{"compound": "YbScRh2Te2", "space_group": "P-4m2", "system": "+0.5% biaxial strain in the (001) plane", "method": "r2SCAN", "perpendicular strain ε⊥ along the (001) normal [%]": -0.393}
{"compound": "FeCo3Zn4", "space_group": "P4/mmm", "system": "+1.5% biaxial strain in the (001) plane", "method": "r2SCAN", "perpendicular strain ε⊥ along the (001) normal [%]": -1.963}
{"compound": "MnNi5Fe2", "space_group": "I4/mmm", "system": "-1% biaxial strain in the (001) plane", "method": "PBEsol", "perpendicular strain ε⊥ along the (001) normal [%]": 1.034}
{"compound": "N₄UW", "space_group": "P4/mmm", "system": "(001) biaxial strain, ε = +1%", "method": "r2SCAN", "perpendicular strain ε⊥ along the (001) normal [%]": -0.472}
{"compound": "Na3PuO4", "space_group": "Fmmm", "system": "+2.4% biaxial strain in the (001) plane", "method": "PBEsol", "perpendicular strain ε⊥ along the (001) normal [%]": -1.233}
{"compound": "Ge₄Ir₅RuTa₂", "space_group": "I4/mmm", "system": "(001) biaxial strain, ε = +1.6%", "method": "r2SCAN", "perpendicular strain ε⊥ along the (001) normal [%]": -1.412}
{"compound": "CoGe₂V", "space_group": "P4/nmm", "system": "(001) biaxial strain, ε = -1%", "method": "r2SCAN", "perpendicular strain ε⊥ along the (001) normal [%]": 0.802}
{"compound": "YAu4Ag2", "space_group": "I4/mmm", "system": "-2% biaxial strain in the (001) plane", "method": "r2SCAN", "perpendicular strain ε⊥ along the (001) normal [%]": 2.046}
{"compound": "VPt3Zn2", "space_group": "P4/mmm", "system": "+1.6% biaxial strain in the (001) plane", "method": "r2SCAN", "perpendicular strain ε⊥ along the (001) normal [%]": -1.922}
{"compound": "anatase (titanium dioxide)", "system": "(001) biaxial strain, ε = +2%", "method": "PBEsol", "perpendicular strain ε⊥ along the (001) normal [%]": -2.783}
{"compound": "CCo₂MgRh", "space_group": "P4/mmm", "system": "(001) biaxial strain, ε = +1.5%", "method": "PBEsol", "perpendicular strain ε⊥ along the (001) normal [%]": -0.697}
{"compound": "CuMnPt₁₂Ta₂", "space_group": "I4/mmm", "system": "(001) biaxial strain, ε = -1%", "method": "PBEsol", "perpendicular strain ε⊥ along the (001) normal [%]": 1.167}
{"compound": "Ga₂N₅Sc₃", "space_group": "I4̄m2", "system": "(001) biaxial strain, ε = -2.4%", "method": "r2SCAN", "perpendicular strain ε⊥ along the (001) normal [%]": 2.805}
{"compound": "HfSc₂Zn₆Zr₃", "space_group": "I4mm", "system": "(001) biaxial strain, ε = +1%", "method": "r2SCAN", "perpendicular strain ε⊥ along the (001) normal [%]": -1.406}
{"compound": "CaSr₄Zn", "space_group": "P4/mmm", "system": "(001) biaxial strain, ε = -2.4%", "method": "r2SCAN", "perpendicular strain ε⊥ along the (001) normal [%]": 1.864}
{"compound": "Co₂NiZr₂", "space_group": "Immm", "system": "(001) biaxial strain, ε = +1.6%", "method": "r2SCAN", "perpendicular strain ε⊥ along the (001) normal [%]": -1.855}